Task: estimate the rVV10 result for C2H6N4O2 (P21/c).
Answer: theoretical band gap 2.62 eV

Task: estimate the DFT-HSE06 result for CuMoO4 (Cmcm) (+1.6% uniaxial strain along [100]).
Answer: theoretical band gap 3.47 eV